compound	space group	functional	lowest direct exciton binding energy [eV]	RI at 589 nm (incl. excitons)
LiMgBO3	P-1	HSE06+BSE	0.976	1.706